Computed values

We ran r2SCAN+U on orthorhombic FeSnO2F2 [Cmmm, No. 65] and found that its largest atomic moment is 3.40 μB, its magnetisation is 0.00 T and its lead of parallel spins over the best other order is -9 meV per magnetic atom.
When YNi5 [P6/mmm] is calculated with GGA-PBE, the largest atomic moment is 0.39 μB, the magnetisation is 0.22 T, the size of the spin polarisation at Fermi level is 43 % and the lead of parallel spins over the best other order is 7 meV per magnetic atom.
We ran r²SCAN on hexagonal YFe6Sn4Ge2 [P6/mmm, No. 191] and found that its largest atomic moment is 2.72 μB, its magnetisation is 0.00 T, its size of the spin polarisation at Fermi level is 0.0 % and its lead of parallel spins over the best other order is -17 meV per magnetic atom.
We ran r2SCAN+U on tetragonal Ba3FeIrO7 [I4mm, No. 107] and found that its largest atomic moment is 3.83 μB, its magnetisation is 0.00 T, its size of the spin polarisation at Fermi level is 0.0 % and its lead of parallel spins over the best other order is -27.5 meV per magnetic atom.
Experimentally, NiO (Fm-3m) has an ordered moment of 2 μB (for Ni, bulk). We ran GGA-PBE on cubic nickel(II) oxide and found that its largest atomic moment is 1.37 μB, its magnetisation is 0.00 T and its lead of parallel spins over the best other order is -263 meV per magnetic atom.
We ran r²SCAN on monoclinic Cr2NbWO8 [Cm, No. 8] and found that its largest atomic moment is 2.35 μB.
When LiMnS2 [I41/amd] is calculated with r2SCAN+rVV10, the largest atomic moment is 3.61 μB, the magnetisation is 0.00 T and the lead of parallel spins over the best other order is -61.4 meV per magnetic atom.
When rhombohedral PbMnF6 [R-3m, No. 166] is calculated with r2SCAN+U, the largest atomic moment is 2.51 μB, the magnetisation is 0.00 T and the lead of parallel spins over the best other order is -1 meV per magnetic atom.
We ran r2SCAN+U on monoclinic Li2Fe4O7 [C2, No. 5] and found that its largest atomic moment is 3.66 μB, its magnetisation is 0.00 T and its lead of parallel spins over the best other order is -304 meV per magnetic atom.
When tetragonal BaSmFe2O5 [P4/mmm, No. 123] is calculated with HSE (remark: 4f moments left out), the largest atomic moment is 3.75 μB and the magnetisation is 0.00 T.
When orthorhombic Sr2Fe4CP3 [Amm2, No. 38] is calculated with r²SCAN, the largest atomic moment is 2.04 μB, the magnetisation is 0.00 T, the size of the spin polarisation at Fermi level is 0.0 % and the lead of parallel spins over the best other order is -189 meV per magnetic atom.
We ran r²SCAN on tetragonal K4ScCr2F12 [I4_1md, No. 109] and found that its largest atomic moment is 3.05 μB, its magnetisation is 0.00 T and its lead of parallel spins over the best other order is -8 meV per magnetic atom.
We ran r²SCAN on rhombohedral Ti4Ta2Ni7 [R-3m, No. 166] (remark: the magnetic order is undecided) and found that its largest atomic moment is 0.33 μB, its magnetisation is 0.00 T, its size of the spin polarisation at Fermi level is 0.0 % and its lead of parallel spins over the best other order is -2 meV per magnetic atom.
When trigonal FeSc2O4(OH) [P3m1, No. 156] is calculated with r2SCAN+rVV10, the largest atomic moment is 3.63 μB, the magnetisation is 0.00 T and the lead of parallel spins over the best other order is -315 meV per magnetic atom.
We ran r²SCAN on K2RhF4 [I4/mmm] (remark: the magnetic order is undecided) and found that its largest atomic moment is 0.57 μB and its magnetisation is 0.00 T.
We ran r²SCAN on Fe2Co3 [R-3m] and found that its largest atomic moment is 2.89 μB, its size of the spin polarisation at Fermi level is 65 % and its lead of parallel spins over the best other order is 218 meV per magnetic atom.
When triclinic sodium hexafluoronickelate(III) (Na3NiF6) [P-1, No. 2] is calculated with r2SCAN+U, the largest atomic moment is 0.90 μB, the magnetisation is 0.10 T and the lead of parallel spins over the best other order is 0.0 meV per magnetic atom.
We ran r2SCAN+rVV10 on tetragonal Ba2CrMn3P4 [P4_2/mcm, No. 132] (remark: the magnetic order is undecided) and found that its largest atomic moment is 3.63 μB, its magnetisation is 0.00 T and its size of the spin polarisation at Fermi level is 0.0 %.
When monoclinic CrVO(PO4) [C2/c, No. 15] is calculated with r²SCAN, the largest atomic moment is 2.31 μB, the magnetisation is 0.00 T and the lead of parallel spins over the best other order is -218 meV per magnetic atom.
Experimentally, K2MnF4 (I4/mmm) has an ordered moment of 4.54 μB (K2NiF4 type, single crystal, for Mn, 4.2 K, neutron scattering). When K2MnF4 [I4/mmm] is calculated with HSE, the largest atomic moment is 4.24 μB, the magnetisation is 0.00 T and the lead of parallel spins over the best other order is -25 meV per magnetic atom.
When orthorhombic Tl2MnI4 [Cmmm, No. 65] is calculated with r2SCAN+U (remark: the magnetic order is undecided), the largest atomic moment is 4.66 μB, the magnetisation is 0.00 T and the lead of parallel spins over the best other order is 0.0 meV per magnetic atom.
We ran r²SCAN on monoclinic CrB2O4 [P2_1/c, No. 14] and found that its largest atomic moment is 3.12 μB, its magnetisation is 0.00 T and its lead of parallel spins over the best other order is -1 meV per magnetic atom.
When Gd2Hf2O7 [Fd-3m] is calculated with r²SCAN, the largest atomic moment is 6.86 μB, the magnetisation is 0.00 T and the lead of parallel spins over the best other order is -2 meV per magnetic atom.
When tetragonal Ru2TiSb [I4/mmm, No. 139] is calculated with r²SCAN, the largest atomic moment is 0.47 μB, the magnetisation is 0.19 T, the size of the spin polarisation at Fermi level is 89 % and the lead of parallel spins over the best other order is 2 meV per magnetic atom.
We ran r2SCAN+U on monoclinic Sm2MnMoO6 [P2_1/c, No. 14] (remark: 4f moments left out; the magnetic order is undecided) and found that its largest atomic moment is 4.16 μB, its magnetisation is 0.00 T and its lead of parallel spins over the best other order is -18 meV per magnetic atom.
When rhombohedral MnTcO3 [R32, No. 155] is calculated with r2SCAN+U, the largest atomic moment is 4.09 μB, the magnetisation is 0.00 T and the lead of parallel spins over the best other order is -221 meV per magnetic atom.
We ran r2SCAN+U on monoclinic NiCrVO6 [Cm, No. 8] and found that its largest atomic moment is 1.66 μB, its magnetisation is 0.00 T and its lead of parallel spins over the best other order is -55 meV per magnetic atom.
When cubic LaEuAl2O6 [Fm-3m, No. 225] is calculated with r²SCAN, the largest atomic moment is 6.21 μB, the magnetisation is 0.66 T, the size of the spin polarisation at Fermi level is 100 % and the lead of parallel spins over the best other order is 32 meV per magnetic atom.
When EuH2B2O3 [P321] is calculated with r²SCAN, the largest atomic moment is 6.79 μB, the magnetisation is 1.16 T and the lead of parallel spins over the best other order is 3 meV per magnetic atom.
We ran r²SCAN on tetragonal LiMn3O4 [P-4m2, No. 115] and found that its largest atomic moment is 3.88 μB, its magnetisation is 0.00 T, its size of the spin polarisation at Fermi level is 0.0 % and its lead of parallel spins over the best other order is -76 meV per magnetic atom.
When MnTiI2Cl2 [P-3m1] is calculated with r2SCAN+U+rVV10 (remark: the magnetic order is undecided), the largest atomic moment is 4.59 μB, the magnetisation is 0.48 T and the lead of parallel spins over the best other order is 0.0 meV per magnetic atom.
We ran r2SCAN+rVV10 on monoclinic ZrMoI7 [C2/m, No. 12] and found that its largest atomic moment is 2.17 μB, its magnetisation is 0.00 T and its lead of parallel spins over the best other order is -243 meV per magnetic atom.